DFT (r2SCAN) predicts that N migration by the vacancy mechanism in SrTiO3 [I4/mcm] (tetragonal, on O's site, paired with a vacancy of O, charge +1) (remark: The test that the top is a first-order saddle didn't settle) has a migration barrier (in all three dimensions) of 1.48 eV and a top of the highest hop in which the guest moves of 1.48 eV. r2SCAN+rVV10 with HSE06 band edges gives a substitutional As impurity at the Se site in Tl$_{2}$HfSe$_{3}$ (thallium hafnium selenide) [P2$_{1}$/m] (Wyckoff site 2e at 0.69, 0.25, 0.01, growth conditions giving the lowest defect formation energy) a formation energy with Fermi level at valence band top (charge 0) of 0.69 eV and a formation energy with Fermi level at valence band top (charge -1) of 0.70 eV. DFT (r2SCAN) predicts that K$_{2}$PbO$_{6}$H$_{6}$ (0001) [R-3] (outermost layer 3 H, subsurface 3 O) has an outer atoms move out from slab middle (H) of 0.13 Å. DFT (r2SCAN) predicts that the (121) surface plane of GdAlO$_{3}$ (gadolinium aluminum oxide) [Imma] (outermost layer 2 O, subsurface O) has an outer atoms move out from slab middle (O) of -0.15 Å. hybrid DFT (HSE06) gives the (110) surface of ZnS2 [Pa-3] (ending in S over Zn (out of Zn2S2) and S, from the bulk band edges) an electron affinity of 3.51 eV. DFT (r2SCAN) gives the (101) surface of Sc4AsSe4 [I4/m] (ending in Se over Sc) a work function of 3.84 eV. r2SCAN with HSE06 band edges predicts that a substitutional La impurity at the Sr site in Zn$_{2}$SrBaO$_{2}$Se$_{2}$ [P3m1] (under the most favorable growth conditions for the defect) has a formation energy with Fermi level in mid gap of -0.54 eV. hybrid DFT (HSE06) gives SbOF$_{3}$ [P-1] a theoretical layer band gap of 5.33 eV. DFT (r2SCAN) gives the (100) surface of Bi2MgS4 [C2/m] (ending in Bi over S) an outer atoms move out from slab middle (Bi) of -0.14 Å. r2SCAN with HSE06 band edges gives a substitutional F impurity at the O site in triclinic CaGe$_{2}$O$_{5}$ (Wyckoff 2i, x = 0.07, y = 0.93, z = 0.25, growth conditions giving the defect its lowest formation energy) (remark: further charges may be stable) a formation energy with Fermi level at valence band top (charge +1) of -2.36 eV and a formation energy with Fermi level at valence band top (charge -1) of 6.69 eV. r2SCAN with HSE06 band edges predicts that a substitutional N impurity at the O site in BiTeO$_{4}$ [C2] (Wyckoff position 4c at (0.1, 0.3, 0.36), growth conditions giving the defect its lowest formation energy) has a formation energy with Fermi level at valence band top (charge +1) of 3.19 eV, a formation energy with Fermi level at valence band top (charge 0) of 4.24 eV and a formation energy with Fermi level at valence band top (charge -1) of 5.55 eV. r2SCAN+rVV10 with HSE06 band edges gives a substitutional Mg impurity at the Ga site in GaTeCl [Pnnm] (remark: further charges may be stable) a unpaired electrons (charge 0) of 1 and a unpaired electrons (charge -1) of 0.00.